When HfCu2 (space group P6/mmm) is calculated with optB86b-vdW (remark: without LO-TO splitting), the highest-frequency Γ mode without LO–TO splitting is 241 cm-1. When BiSbAlS4Br (space group Cm) (-2.4% (001) biaxial strain) is calculated with r2SCAN+D3(BJ) (remark: without LO-TO splitting), the highest-frequency Γ mode without LO–TO splitting is 359 cm-1. When MoGe (space group Pm-3m) (in the MoSi lattice) is calculated with HSEsol (remark: without LO-TO splitting), the highest-frequency Γ mode without LO–TO splitting is 245 cm-1. We ran r2SCAN+D3(BJ) on BaRhO6I (space group P312) (remark: without LO-TO splitting) and found that its highest-frequency Γ mode without LO–TO splitting is 669 cm-1. We ran HSE on SrBi2HfO6 (space group R3) (at 9 GPa) (remark: without LO-TO splitting) and found that its highest-frequency Γ mode without LO–TO splitting is 673 cm-1. We ran GGA-PBEsol on CoCu3Al2 (space group Cmmm) (remark: without LO-TO splitting) and found that its highest-frequency Γ mode without LO–TO splitting is 338 cm-1. When La4PAsSb2 (space group P2/m) (uniaxially strained by -1% along [001]) is calculated with r²SCAN (remark: without LO-TO splitting), the highest-frequency Γ mode without LO–TO splitting is 206 cm-1. We ran rVV10 on Hf3S2Se3Te (space group P3m1) (remark: without LO-TO splitting) and found that its highest-frequency Γ mode without LO–TO splitting is 286 cm-1.